Computed values

Compound  Symmetry  Case  Theory  Remark  Result
nitrogen at the (21-31) twin interface in hexagonal close-packed ruthenium  -  1.07 solute atoms/nm²  r²SCAN  this method missed its lab check  minimum segregation energy over all sites, relative to the most stable bulk Ru site (negative if bound) -1.70 eV
the gas-phase reaction TiCp2Cl2 + NH3 → TiCpCl2(NH2) + CpH  -  -  PBE0-D3(BJ)  not checked against measurements; the barrier from the reactants' complex may be much higher  enthalpy of activation at 298 K (one step, relative to separated reactants) 103.6 kJ/mol; entropy change from separated reactants to the transition state of one step (298 K, 1 bar) -128 J/(mol K)
gaseous BMe(NEtMe)  -  name: (ethylmethylamido)(methyl)boron  ωB97M-V//ωB97X-D3(BJ)  -  ΔE_relax (cation, neutral geometry → cation geometry) -1.38 eV
amorphous oxide of In and Ga in the atomic ratio 3:1  -  Ga atom (neighbours O at 1.87, 1.91, 1.98, 1.99 and 2.02 Å; nearest metal Ga at 3.03 Å), sample 1, generated by quenching, no defect introduced  HSE06 ΔSCF on r2SCAN geometries  not checked against measurements; a learned potential made the glass  Ga 2p core-level shift (CLS) from the mean Ga binding energy in the pristine film -0.19 eV
the gas-phase reaction Mo(CO)5(NCMe) → Mo(CO)4(NCMe) + CO  -  NCMe: acetonitrile  a collision-limit estimate on r2SCAN-D4//PBE0-D3(BJ)  not checked against measurements  log₁₀ of the upper-bound high-pressure-limit rate coefficient in s⁻¹ at 200 °C 1.0; log₁₀ of the upper-bound high-pressure-limit rate coefficient in s⁻¹ at 300 °C 4.2; log₁₀ of the upper-bound high-pressure-limit rate coefficient in s⁻¹ at 400 °C 6.3
hydroxylated α-cristobalite SiO2(101) with 4.9 single silanols per nm²  -  etch step (*CH2)2(*O)SiF + HCl(g) → (*CH2)(*O)SiClF + *CH3 (HCl breaking the Si-C back bond; CH2 in place of two of the site's O neighbours), 1.63 nm² surface cell  transition-state theory on rev-vdW-DF2//r2SCAN+rVV10  r2SCAN+rVV10 missed its lab check on barriers  log10 of the reaction rate per free site (s⁻¹) from the gas at 1 Torr and 25 °C -24.3; log10 of the reaction rate per free site (s⁻¹) from the gas at 1 Torr and 250 °C -12.9; log10 of the reaction rate per free site (s⁻¹) from the gas at 1 Torr and 600 °C -6.8; log10 k (k in s⁻¹) at 25 °C, starting from the adsorbed state -21.9; log10 k (k in s⁻¹) at 250 °C, starting from the adsorbed state -7.4; log10 k (k in s⁻¹) at 600 °C, starting from the adsorbed state 0.3
In2O3 in the amorphous phase  -  O atom (bonded to 4 In; 3.32 Å from the defect) at interstitial H (charge +1; as a hydroxyl; nearest metals In at 2.6 Å, In at 2.7 Å, In at 2.8 Å, In at 2.9 Å and In at 3.1 Å)  HSE06 on r2SCAN geometries  such values missed their lab check; a learned potential made the glass  ¹⁷O quadrupole coupling constant (C_Q) -2.44 MHz
gaseous TaH2Cl2  -  name: dichlorodihydridotantalum  CCSD(T)//ωB97X-D3(BJ)  not checked against measurements  vertical ionization potential 7.92 eV; IP_ad 7.73 eV; electron affinity (vertical) 1.03 eV; adiabatic EA 1.36 eV; vertical detachment energy (VDE) of the anion 1.75 eV
amorphous oxide of Ga and Zn in the atomic ratio 1:2  -  Zn atom (bonded to 4 O; 3.71 Å from the defect) at interstitial H (charge -1; as H on metal; nearest metals Zn at 1.7 Å, Zn at 1.7 Å, Zn at 2.6 Å, Ga at 2.6 Å and Zn at 3.4 Å)  LAK on r2SCAN geometries  such values missed their lab check; a learned potential made the glass; usually not the lowest form at this charge  ⁶⁷Zn NMR quadrupolar coupling parameter C_Q 22.0 MHz
corundum (Al2O3)  -  ruthenium substituting for aluminum, q = -1, defect density 1×10²⁰ cm⁻³, without phonon-carrier scattering  PBEsol (partly with r2SCAN force constants) + T-matrix and Boltzmann transport  the same calculation in r2SCAN missed its lab check on dopants that give free carriers  average defect scattering rate of 2 THz phonons from mass contrast alone 0.80 ns⁻¹; average defect scattering rate of 3 THz phonons from mass contrast alone 6.5 ns⁻¹; average defect scattering rate of 4 THz phonons from mass contrast alone 50 ns⁻¹; average defect scattering rate of 6 THz phonons from mass contrast alone 160 ns⁻¹; average defect scattering rate of 8 THz phonons from mass contrast alone 74 ns⁻¹; average defect scattering rate of 12 THz phonons from mass contrast alone 38 ns⁻¹
gaseous V(SH)2⁻  -  quintet, anion of: bis(sulfanyl)vanadium  PBE0-D3(BJ)//ωB97X-D3(BJ)  the triplet is spin-contaminated, so the true gap may differ much  ΔE(quintet → triplet) excluding zero-point energy 0.61 eV
MoF adspecies on the Si termination of Mo3Si(110)  -  -  rev-vdW-DF2  -  nearest-neighbor distance from adsorbate Mo to surface Mo 2.46 Å; minimum adsorbate–surface Mo–Si distance 2.54 Å; d(Mo–F) in the adsorbate 1.90 Å
InLi2Pd  F-43m  -  PBEsol + Boltzmann transport with electron-phonon scattering  the same calculation in r2SCAN missed its lab check  intrinsic (phonon-limited) resistivity ρ at 295 K 8.05 μΩ·cm; electron mean free path λ at 295 K, from the ρλ product and the phonon-limited resistivity 11.1 nm
amorphous HfO2 with 6.7 OH per 100 Å² of surface  -  reaction O-H* + Ru(EtCp)(NC4H4) → O-Ru(NC4H4)* + EtCpH (Ru(EtCp)(NC4H4) = (ethylcyclopentadienyl)(pyrrolyl)ruthenium), 10 Pa gas pressure, 1.19 nm² cell  transition-state theory on HSE06-D3(BJ)//r2SCAN+rVV10  r2SCAN+rVV10 missed its lab check on sticking probabilities; one patch of a glass that a learned potential made; with estimated vibrations  log10 of the net rate per site in s⁻¹ at 150 °C, ignoring competing reactions -19.5; log10 of the net rate per site in s⁻¹ at 250 °C, ignoring competing reactions -13.4; log10 of the net rate per site in s⁻¹ at 350 °C, ignoring competing reactions -9.3; log10 of the net rate per site in s⁻¹ at 450 °C, ignoring competing reactions -7.0
dissociation of gaseous Zn(NCO)2 into Zn(NCO) and NCO  -  -  CCSD(T)//ωB97X-D3(BJ)  not checked against measurements  bond strength (BDE, 0 K) 4.59 eV
K_i in amorphous Al3O3N  -  charge q = +1, average of all cells  r²SCAN  not checked against measurements; a learned potential made the glass; a lower path may be missing  Em for migration 10 Å away from the lowest-energy site 3.75 eV
bond scission of BiS⁺ in vacuum leading to separated Bi⁺ and S  -  -  ωB97M-V//ωB97X-D3(BJ)  not checked against measurements; an atom's spin-orbit lowering may be too small  dissociation energy at 0 K 2.67 eV
amorphous multicomponent oxide with In, Ga and Zn cations in a mole ratio of 1:1:2  -  O atom (neighbours Zn at 1.90 Å (which has 4 O), Zn at 2.17 Å (5 O), In at 2.20 Å (4 O), In at 2.34 Å (6 O); 2.48 Å from the defect) at interstitial H (charge -1; as H on metal; nearest metals Zn at 1.8 Å, In at 1.9 Å, Zn at 2.9 Å, Ga at 3.0 Å and Zn at 3.2 Å)  r²SCAN  not checked against measurements; a learned potential made the glass; usually not the lowest form at this charge; without the cell's charged background, about 0.2 eV higher per unit of positive charge; with the core hole its sign may differ  initial-state chemical shift of the O 1s binding energy from its mean in the defect-free film -0.46 eV; initial-state oxygen 1s core-electron binding energy minus that of the same atom without the defect -0.34 eV
substitutional Al at the N site in an amorphous HfO2 stack between TiN(111) electrodes with 5.2 extra O/nm²  -  electrode plane in contact with the oxide, interface 1, first shell of 6 Ti, defect coverage 8.6×10¹³ cm⁻²  LAK  one site in one model; the defect moves or rebonds away from this site; includes a wider rearrangement of the stack; not checked against measurements  formation energy at the electrode's Fermi level (against fcc Al and N2 molecules) 6.03 eV
SrTiO3–BaTiO3 perovskite superlattice with (110) orientation  -  3 and 1 cation planes in turn, stress-free, space group Pm, pseudocubic axes a ≤ b  PBEsol on r2SCAN+rVV10 geometries  not checked against measurements  mean Z*aa(Ti) 6.87 e; average Born effective charge of Ti along the b axis 6.87 e; mean Ti Born charge Z* parallel to the c axis 7.07 e; mean Z*aa(O) -3.17 e; average Born effective charge of O along the b axis -3.17 e; mean O Born charge Z* parallel to the c axis -3.23 e
second transition state in the aqueous cleavage of the Si-Sb bond of SiH2(OH)-SbH2 (a cluster model of antimony-doped silicon) by HF2⁻  -  3 further explicit waters, etchant at 1 mol/L, associative path; at this point: Si-Sb breaks and H transfer  ωB97M-V/SMD//B3LYP-D4  -  WBI(Si–Sb_leaving) 0.30; q_IAO(central Si) 1.34 e; charge of the departing Sb atom in the intrinsic atomic orbital basis -0.49 e
clean Au(111)  -  ordered monolayer of the phosphonic acid C12H27O3P (R-PO(OH)2 → RPO3H* + ½ H2, R = dodecyl)  BEEF-vdW on rev-vdW-DF2 geometries  this kind of calculation missed its lab check; without the herringbone reconstruction  SAM packing density with the lowest energy per adsorbate (3.43 vs 3.92 vs 4.58) 3.43 molecules/nm²
Si substituting for Al at the metastable form of the coincidence interface of IrAl(110) with O-terminated α-quartz SiO2(0001)  -  Γ = 1/1.27 atoms/nm², 10:6 interface supercell, twisted by 0°, SiO2 lattice strained 1.4% and -0.6%  GGA-PBEsol  the same calculation in r2SCAN missed its lab check; an idealized interface, with no sites tried inside the SiO2; the partner has distorted; the clean interface may be only metastable; the conductor would break within itself first; the fracture surfaces are metastable; the bare oxygen-rich face may have a lower form  Rice-Wang ΔW_sep per solute, solute retained on the cleaved IrAl surface (< 0 embrittling) -0.33 eV
single Mg atom on freestanding 1H-WSe2 monolayer with one Se vacancy in the top Se layer  -  binding site reached from above the sheet  r2SCAN+rVV10  -  net atomic charge of Mg from Bader analysis 1.51 e; Hirshfeld spin population of Mg, N↑ − N↓ 0.12 Bohr magnetons; total spin moment M_tot 2 Bohr magnetons; shortest Mg–W interatomic distance 2.79 Å